Simulation summary

Ca2BiNbO6 [C2/m]
functional: LDA
average electron effective mass: 0.45 m_0

ScAgS2 [P-3m1]
functional: PBEsol
Debye temperature from elastic constants: 283.5 K